Computed values

compound, symmetry, system, theory, remark, result
clean (10-10) surface of GaN, -, "Cl atom (bonded to Ga of the surface) of reacted SiCl4 (split into Cl3Si (on Ga and N) and Cl (on Ga)), surface coverage 1.01 nm⁻²", PBEsol ΔSCF on r2SCAN+rVV10 geometries, not checked against measurements; other products may be lower, Cl 2p3/2 binding energy shift relative to Cl bonded to Si in gas-phase SiCl₄ -3.29 eV
grain-boundary diffusion of B along the (11-22)[1-100] symmetric tilt boundary of hcp Ru, -, -, r²SCAN, this method missed its lab check, "activation energy Q for diffusion parallel to [1-100], incl. any defect formation 2.91 eV; activation energy Q for diffusion parallel to [11-2-3], incl. any defect formation 2.22 eV; activation energy difference relative to bulk diffusion, along the easiest direction 0.47 eV; Qgb,min − Q_bulk + E_seg -1.05 eV"
Ir(111) surface with a (2×2) overlayer of O in fcc hollows at 0.25 ML coverage, -, "band of the bend of CH bonded to two C and Ru (the 5th highest in wavenumber of 6 such; 7 modes per cell) at the reacting site after the step Ru(EtCp)2 → C14H17Ru* + H* (Ru(EtCp)2 dissociates at a C-H bond of an ethyl's CH3), cell area 1.0 nm²", r2SCAN+rVV10, such values missed their lab check in r2SCAN+rVV10; the product may have lower forms, intensity-weighted mean harmonic frequency 863 cm⁻¹; harmonic vibrational frequency upon H-to-D isotopic substitution 673 cm⁻¹
the reaction W(CH3)6* → W(CH2)(CH3)5* + H* on W(110), -, -, optB88-vdW//rev-vdW-DF2, this method puts whole depositions too far uphill, ΔE_rxn (species adsorbed separately) -2.73 eV
isolated H₂ molecule on free-standing monolayer 1H-MoSe₂ with one missing Se atom in the upper face, -, in a dissociated chemisorbed configuration, rev-vdW-DF2 on r2SCAN+rVV10 geometries, "one such state, which may not be the lowest", net spin magnetic moment μs 2 Bohr magnetons
rock salt MgO, -, "substitutional Sc impurity at the Mg site neighboring a substitutional Ti impurity at the Mg site (Sc_Mg–Ti_Mg), charge 0, spin 3/2, about C2v symmetry, nucleus: Ti with 6 O at 2.17 to 2.23 Å, part of the defect and with the most spin", HSE, "transition-metal guests' couplings missed their lab check; the orbital term is left out, and may be large", A_dip(⁴⁷Ti) (A∥ = A_iso + 2A_dip) -1.75 MHz
one Ti adatom on strained Cu(110) (εxx = εyy = +1.5%), -, -, r2SCAN+rVV10, -, "shortest interatomic distance to Cu at the top of the lowest hopping barrier 2.41 angstrom; height h at the TS of the most favorable hop, above the top atom of the clean surface 1.20 angstrom; q_Bader at the saddle point of the easiest hop 1.05 e; magnitude of the adatom's Hirshfeld spin moment at the transition state of the lowest-barrier hop 1.66 Bohr magnetons"
ligand exchange between PtF₆ and SiH₃N(CH₃)₂ to give Pt(N(CH₃)₂)F₅ and SiH₃F in the gas phase, -, -, transition-state theory with Eckart tunneling on PBE0-D3(BJ)//ωB97X-D3(BJ), "not checked against measurements; in ωB97M-V at 300 °C it's limited by collisions, so only an upper bound; one step's saddle wasn't found in DFT; needs a change of spin, so may be far slower; overstated, as the saddle lies below the reactants; a path in another spin may be far faster; strong spin-orbit coupling is left out", "log10 k_HPL (triplet pathway, T = 100 °C, k in cm³/molecule/s) -9.5; log10 k_HPL (triplet pathway, T = 200 °C, k in cm³/molecule/s) -9.5; log10 k_HPL (triplet pathway, T = 300 °C, k in cm³/molecule/s) -9.5; log10 k_HPL (triplet pathway, T = 400 °C, k in cm³/molecule/s) -9.4"
non-crystalline In–Ga–Zn oxide with [In]:[Ga]:[Zn] = 10:1:1, -, "O atom (bonded to 2 In and 1 Ga; to 3 In and 1 Ga without the defect; 2.99 Å from the defect) at interstitial H (charge +1; as a hydroxyl; nearest metals In at 2.8 Å, In at 2.9 Å, In at 2.9 Å, In at 3.0 Å and In at 3.0 Å)", HSE06 on r2SCAN geometries, such values missed their lab check; a learned potential made the glass; includes a lasting rearrangement of the glass, C_Q(¹⁷O) 2.68 MHz
TiAl3, I4/mmm, "interstitial P, under 1 bar of P2, if no compound forms", PBEsol on rescaled r2SCAN geometries, not checked against measurements, common logarithm of the equilibrium P-to-host atom ratio in solid solution at 100 °C -8.5; common logarithm of the equilibrium P-to-host atom ratio in solid solution at 400 °C -6.9; common logarithm of the equilibrium P-to-host atom ratio in solid solution at 800 °C -6.1
HfZrO₄, Pc, "substitutional Y impurity at the Zr site neighboring a H interstitial defect (Y_Zr–Hᵢ), polar orthorhombic phase, Hf and Zr in alternate (001) planes, charge -1, spin 1/2, about C1 symmetry, nucleus: Zr with 7 O at 2.05 to 2.25 Å, 3.53 Å from the atom with the most spin", HSE, "hardly checked against measurements for such a metal; this charge is never the stable one; much of the isotropic part may be the PAW potential's error; the isotropic part is numerically unsure by about 3 MHz; the orbital term is left out, and may be large; the isotropic part lacks core polarization", ⁹¹Zr Fermi contact term A_iso -11.5 MHz
(101)-oriented alpha-cristobalite SiO₂ with 4.9 Q3 Si-OH surface sites per nm², -, "gain peak (mostly the O-H stretch of weakly hydrogen-bonded OH bonded to Si) in the infrared difference spectrum (after less before, reacting groups only, field normal to the surface, 20 cm-1 line width) of the step Hf-O-H* + SiMe3(NMe2) → Hf-O-SiMe3* + HNMe2 (earlier: HfCl4 binds at O-H and loses Cl as HCl, then H2O replaces the grafted group's Cl with OH, releasing HCl (three times)), cell area 1.6 nm²", r2SCAN+rVV10, such values missed their lab check in r2SCAN+rVV10; the product may have lower forms, vibrational frequency in the harmonic approximation 3756 cm⁻¹
"Ge(100)-(2×1) with mixed OH/H termination (one OH and one H on every dimer, all OH on a common side of the row) in which 2.3 OH/nm² have been swapped for F", -, 1.28 nm² surface cell, r2SCAN+rVV10, -, Q_Bader (mean) of added F bound to 1 Ge -0.72 e; mean F-Ge bond length for added F bonded to 1 Ge 1.754 angstrom
SiH₂CH₃ adsorbate on the Si termination of NiSi₂(111) with an existing PF₃ adlayer (1.7 PF₃ nm⁻²), -, surface cell area 1.15 nm², optB88-vdW//rev-vdW-DF2, the same calculation in rev-vdW-DF2 missed its lab check on clean surfaces; an adsorbed state may be short-lived, formation energy w.r.t. CH₄(g) + SiH₄(g) + H₂(g) -0.65 eV; adsorption energy penalty vs. the clean surface (positive = weaker binding) -0.12 eV
"Rh(100) surface carrying 10.5 adsorbed fluorine atoms per nm², with no termination before adsorption", -, "reaction 1/2 F2(g) → F(surface), 1.15 nm² surface cell", r2SCAN+rVV10, this method missed its lab check; its electronic state is in doubt, mean differential reaction energy over the range from zero to this coverage -2.94 eV; mean energy of reaction for raising the coverage from 7.0 per nm² to this value -2.61 eV
ZnInGaO₄, R3m, "substitutional Fe impurity at the Ga site (Fe_Ga), ordered structure, neutral defect with 5 unpaired electrons, defect concentration 1×10²⁰ cm⁻³, T = 300 K, RTA", PBEsol (partly with r2SCAN force constants) + T-matrix and Boltzmann transport, "the same calculation in r2SCAN missed its lab check; leaves out scattering by the defect's spin or reorientation; the real, disordered material conducts heat much less well", phonon MFP at 50% thermal conductivity accumulation 150 nm
monoclinic Ga₂O₃, -, "substitutional S impurity at the O site neighboring an O-site vacancy (S_O–V_O), charge +1, spin 1/2, on the O site with 3 Ga at a mean 1.91 Å and the O site with 3 Ga at a mean 1.91 Å, about C1 symmetry, nucleus: Ga with 5 O at 1.90 to 2.02 Å, 3.54 Å from the atom with the most spin", PBEsol on HSE06 geometries, this charge is never the stable one, ⁶⁹Ga quadrupole coupling constant 26.3 MHz; N↑ − N↓ in the atom's Voronoi cell 0.055 electrons
pre-reaction complex in the gas-phase reaction of HfI₄ with Si(OH)(CH₃)(OSiH₃)₂ to give Hf(OSi(CH₃)(OSiH₃)₂)I3 and HI, -, singlet; second reactant: a molecular model of a silanol beside a methyl; surface modeled: a low-k organosilicate, ωB97X-D3(BJ), -, "entropy difference ΔS vs. free reactants (298 K, 1 bar) -212.4 J/(mol K); Hf–O bond length (additional bond between the reactants) 2.33 angstrom; order of the additional hafnium-oxygen bond between the two reacting species from Mayer analysis 0.29; q_Hirshfeld (first reactant fragment) -0.24 e"
amorphous In-Zn oxide (In:Zn = 2:1), -, "In atom (bonded to 5 O; 3.51 Å from the defect) at interstitial H (charge -1; as a hydroxyl; nearest metals Zn at 2.1 Å, Zn at 2.4 Å, In at 2.7 Å, In at 2.8 Å and In at 2.9 Å)", r²SCAN, "such values missed their lab check, which had only other elements; a learned potential made the glass; it may ionize in a larger cell; metals trap two of the electrons, and in HSE06 such forms are almost never as stable as charge +1", nuclear quadrupole interaction constant C_Q(¹¹⁵In) 211 MHz; EFG tensor asymmetry 0.88
Ge–Si bond cleavage in Ge(OH)F₂-SiH₃ (a cluster model of SiGe) by HF in aqueous solution, -, "microsolvated by 3 extra waters, 1 mol/L etchant, associative route", r2SCAN-D4/SMD//B3LYP-D4, this method missed its lab check; the change with temperature is unreliable; ωB97M-V's barriers for Ge and SiGe are far above those from measured etch rates, common logarithm of the transition-state theory (TST) rate per bond per second in 1 molar etchant at 80 °C -13.1
third transition state in the aqueous cleavage of the Si-O bond of SiF-O at a bridgehead of the cage Si(OSiH2O)3SiH (a cluster model of SiO2) by HF with H3O⁺, -, "3 further explicit waters, etchant at 1 mol/L, its parts already together, associative path; at this point: Si-O breaks", ωB97M-V/SMD//B3LYP-D4, -, Wiberg bond index of the Si–O bond to the leaving group 0.24; IAO partial charge of the central Si 2.00 e; q_IAO(leaving O) -0.86 e
wurtzite AlN, -, "substitutional C impurity at the N site neighboring a substitutional S impurity at the N site (C_N–S_N), charge 0, atom: C with 4 Al at 1.87 to 1.89 Å, part of the defect", HSE06 ΔSCF on r2SCAN geometries, such values missed their lab check, C 1s XPS chemical shift vs. C on the N site (q = -1) 0.58 eV
zinc-blende ZnSe, F-43m, "Pb on Zn's site, net spin 0 μB at charge +2 and 1 μB at charge +1", HISS, this method missed its lab check, E(2+/+) - E_VBM 0.66 eV; E_CBM - E(2+/+) 2.20 eV
complex of Zn(CH₃)₂ with atomic chlorine that precedes the gas-phase abstraction yielding Zn(CH₂)(CH₃) and HCl, -, spin doublet, PW6B95-D3(BJ)//ωB97X-D3(BJ), not checked against measurements, ΔH(298 K) relative to separated reactants -168.6 kJ/mol